## Ge1 Mg1 N2 (I-42d, no. 122), external pressure of 6 GPa
DFT-r2SCAN results
remark: without LO-TO splitting
maximum zone-center phonon frequency (no LO-TO splitting): 784 cm-1

## Ir1 Mg1 Pt1 Ti1 (I-4m2, no. 119)
OFR2 results
V/N: 14.8 Å³ per atom

## Co1 Fe2 Pt3 (P2/m, no. 10)
DFT-HSE06 results
DOS within ~0.2 eV of E_F: 0.241 states/eV per atom
near-E_F spin polarization: -31.57 %
highest spin moment of any atom: 3.645 Bohr magnetons

## Br4 Ca2 Cd1 I2 (C2/m, no. 12)
DFT (LDA) results
formation energy per atom: -1.89 eV atom⁻¹

## Ti2 Zn1 Zr1 (P4mm, no. 99)
vdW-DF3-opt2 results
DOS within ~0.2 eV of E_F: 1.065 states/eV per atom
average v_F: 2.469 10⁵ m/s

## CuPt-ordered InAlP2, external pressure of 2 GPa
AK13 results
calculated lowest direct bandgap: 2.864 eV
measured: Al0.5In0.5P (alloy, F-43m): smallest direct gap = 2.61 eV (film, 6e+17 carriers per cm³, p-type cladding layer in laser structure, photoreflectance)

## Cd1 Te4 Zn3 (P-4m2, no. 115)
MN15-L results
calculated lowest direct bandgap: 1.592 eV

## Ga5 O4 Y3 (C2, no. 5)
r2SCAN+D3(BJ)-ATM results
V/N: 17.5 Å³ per atom

## Cu1 Mo4 Pt3 (Cmm2, no. 35), at the lattice parameters of Mo4Pt3Ag
OFR2 results
DOS within ~0.2 eV of E_F: 0.683 states/eV per atom

## Hg1 S2 Te1 Zn2 (P3m1, no. 156)
DFT-r2SCAN results
formation energy per atom: -0.56 eV atom⁻¹

## Cs1 Te4 Tl1 Y2 (P-6m2, no. 187)
DFT-r2SCAN results
calculated lowest direct bandgap: 2.252 eV

## Co2 Fe1 Ga4 (I4/mmm, no. 139)
BEEF-vdW results
V/N: 13.5 Å³ per atom

## Al1 Ga1 S4 Zn1 (I-4, no. 82)
DFT-PBEsol results
calculated lowest direct bandgap: 2.815 eV

## Ag1 Cu1 Ge1 S4 Zn1 (I-4, no. 82), +3.38% shear deformation between [110] and [001]
vdW-DF2 results
strain energy: 2.362 meV per atom
shear stress component: 0.990 GPa

## RbCa2Cl5 (Immm), at 6 GPa
r2SCAN+D3(BJ) results
lowest zone-center optical phonon frequency (negative if imaginary): 89.31 cm-1
average high-frequency dielectric constant: 3.039
static refractive index n(0) averaged over directions: 1.743

## Al3 Cu1 P2 Se2 (P-4m2, no. 115), under biaxial strain of +1% in the (001) plane
DFT-r2SCAN results
cell parameter a: 3.931 Å
unit-cell parameter c: 11.00 Å
theoretical density: 3.560 g/cm^3
mean nearest-neighbour distance: 2.390 Å
shortest center-to-vertex distance in the P coordination polyhedron: 2.377 Å
distance from P to its farthest first-shell neighbor: 2.385 Å

## B-Ta2O5
DFT-r2SCAN results
static k value: 32.1
measured: Ta2O5 (β): static permittivity = 24 (292 K, at 1 kHz)

## Y2LuAlS6 (R3)
DFT-r2SCAN results
remark: without LO-TO splitting
maximum zone-center phonon frequency (no LO-TO splitting): 343 cm-1

## Ca1 H1 Mg1 Sb1 (P4/nmm, no. 129)
PET-OMAD-S (machine-learned potential) results
Voigt–Reuss–Hill shear modulus: 22.63 GPa
Young's modulus E in the Hill approximation: 56.89 GPa
elastic tensor component C11: 72.46 GPa
elastic tensor component C12: 25.27 GPa
elastic tensor component C13: 26.68 GPa
elastic tensor component C33: 52.52 GPa

## AgGaTe2 (I-42d), -0.75% uniaxial strain along [110]
DFT-PBEsol results
remark: without LO-TO splitting
maximum zone-center phonon frequency (no LO-TO splitting): 201 cm-1

## Al1 Lu1 O6 W1 (P312, no. 149)
mBEEF results
calculated lowest direct bandgap: 3.501 eV

## Sr3Sc2O5Se (P4/mmm), on the lattice of Sr3Sc2O5Te
DFT-r2SCAN results
remark: without LO-TO splitting
maximum zone-center phonon frequency (no LO-TO splitting): 725 cm-1

## C3 O1 Ta4 (Pm-3m, no. 221)
DFT-PBEsol results
incompressibility: 333 GPa

## Co1 Ir1 Nb1 Ru1 (Pmmm, no. 47)
MACE-MPA-0 (machine-learned potential) results
lowest zone-center optical phonon frequency (negative if imaginary): 108.2 cm-1